First-principles data

trigonal Mg$_3$Cu$_3$S$_4$Te$_2$ [P3m1, no. 156] | rev-vdW-DF2 | density of states N(E) averaged over approximately E$_F$ ± 0.4 eV: 0.594 states/eV per atom
Zr4ZnGa [I422] | DFT (PBEsol) | density of states N(E) averaged over approximately E$_F$ ± 0.4 eV: 0.945 states/eV per atom
monoclinic Sc$_2$ZrPdPt$_2$ [C2/c, no. 15] | DFT (PBEsol) | density of states N(E) averaged over approximately E$_F$ ± 0.4 eV: 0.526 states/eV per atom
Cu6Ag2Ge [Imm2] | HSE06 hybrid DFT | density of states N(E) averaged over approximately E$_F$ ± 0.4 eV: 0.223 states/eV per atom | ΔH$_{mix}$ relative to Cu$_8$Ge (I4/mmm) and Ag$_8$Ge (I4/mmm): 60.76 meV/atom
Mo6GaGe [Pm-3] | SCAN | density of states N(E) averaged over approximately E$_F$ ± 0.4 eV: 0.450 states/eV per atom | ΔH$_{mix}$ relative to Mo$_3$Ge (Pm$\bar{3}$n) and Mo$_3$Ga (Pm$\bar{3}$n): -9.073 meV/atom
Be5NbO6 [C2/m] | r2SCAN meta-GGA (remark: doubtful: a missing or small moment may come from starting with too little spin, or none) | density of states N(E) averaged over approximately E$_F$ ± 0.4 eV: 0.303 states/eV per atom
trigonal ordered SnCd$_2$Se$_{0.5}$Te$_{2.5}$ [P3m1, no. 156], same cell size and shape as Sn$_2$Ge$_4$SeTe$_5$ | rev-vdW-DF2 (remark: doubtful) | density of states N(E) averaged over approximately E$_F$ ± 0.4 eV: 0.291 states/eV per atom
monoclinic CuPb$_2$As$_3$ [Cc, no. 9], +3% (010) biaxial strain, out-of-plane dimension fixed | r2SCAN+SOC | density of states N(E) averaged over approximately E$_F$ ± 0.4 eV: 0.257 states/eV per atom
monoclinic AuAg [C2/m, no. 12] | r2SCAN meta-GGA | density of states N(E) averaged over approximately E$_F$ ± 0.4 eV: 0.252 states/eV per atom | highest Γ-point phonon frequency of the simulation cell: 152.4 cm⁻¹
cubic PtGa [Pm$\bar{3}$m, no. 221] | DFT-LDA | density of states N(E) averaged over approximately E$_F$ ± 0.4 eV: 0.434 states/eV per atom
tetragonal ScIrRhGa [I$\bar{4}$m2, no. 119] | BEEF-vdW | density of states N(E) averaged over approximately E$_F$ ± 0.4 eV: 0.285 states/eV per atom
trigonal ordered Sn$_{0.25}$Ge$_{1.75}$C [P3m1, no. 156], +0.5% strain applied along the [11$\bar{2}$0] axis | HSE06 hybrid DFT | density of states N(E) averaged over approximately E$_F$ ± 0.4 eV: 0.112 states/eV per atom | strain energy per atom: 0.231 meV/atom | σ (uniaxial, tension positive): 0.872 GPa
tetragonal BaNi$_2$Sn$_2$O$_7$ [I4/mmm, no. 139] | DFT (PBEsol) (remark: not the ground state) | density of states N(E) averaged over approximately E$_F$ ± 0.4 eV: 0.168 states/eV per atom | spin polarization near the Fermi level: -11.38 % | maximum site-projected spin moment: 1.505 μ_B
tetragonal Hf$_4$AgCu [P4/mmm, no. 123] | MS-B86bl | density of states N(E) averaged over approximately E$_F$ ± 0.4 eV: 0.546 states/eV per atom
orthorhombic Ti$_6$HfNb$_2$In$_3$ [Cmmm, no. 65], ε$_{biax}$ = +2.4% in the (001) plane | HSE06 hybrid DFT | density of states N(E) averaged over approximately E$_F$ ± 0.4 eV: 0.770 states/eV per atom | strain energy per atom: 10.99 meV/atom | mean in-plane stress σ$_∥$ (positive = tensile): 3.532 GPa
orthorhombic SrZn$_2$ [Cmmm, no. 65] | DFT-LDA (remark: doubtful: the cell's symmetry or starting geometry may have kept it from a lower structure) | density of states N(E) averaged over approximately E$_F$ ± 0.4 eV: 0.705 states/eV per atom
orthorhombic Au$_2$B [Pnnm, no. 58] | r2SCAN+SOC | density of states N(E) averaged over approximately E$_F$ ± 0.4 eV: 0.306 states/eV per atom
monoclinic ordered Ta$_{0.5}$Nb$_{0.5}$PtAu$_4$ [C2/m, no. 12], same cell size and shape as TaNbPt$_2$Pd$_8$ | SG4 | density of states N(E) averaged over approximately E$_F$ ± 0.4 eV: 0.633 states/eV per atom
tetragonal LaYBi [P4/nmm, no. 129] | DFT (PBEsol) | density of states N(E) averaged over approximately E$_F$ ± 0.4 eV: 1.108 states/eV per atom
monoclinic ordered Ba$_{0.5}$Sr$_{0.5}$Au$_2$AgZn$_2$ [C2/m, no. 12] | r2SCAN+SOC | density of states N(E) averaged over approximately E$_F$ ± 0.4 eV: 0.337 states/eV per atom
monoclinic Ti$_4$Co$_7$Ni [P2/m, no. 10] | OFR2 | density of states N(E) averaged over approximately E$_F$ ± 0.4 eV: 1.356 states/eV per atom
rhombohedral ordered MoS$_{1.75}$Te$_{0.25}$ [R3m, no. 160] | BLYP | density of states N(E) averaged over approximately E$_F$ ± 0.4 eV: 0.680 states/eV per atom
cubic Ga$_5$AgS$_8$ [F$\bar{4}$3m, no. 216] | DFT-LDA | density of states N(E) averaged over approximately E$_F$ ± 0.4 eV: 0.204 states/eV per atom
monoclinic ordered NbSe$_{0.75}$S$_{1.25}$ [Cm, no. 8] | r2SCAN+rVV10 | density of states N(E) averaged over approximately E$_F$ ± 0.4 eV: 0.519 states/eV per atom | ΔH$_{mix}$ relative to NbSe$_2$ (P$\bar{3}$m1) and NbS$_2$ (P$\bar{3}$m1): -0.012 meV/atom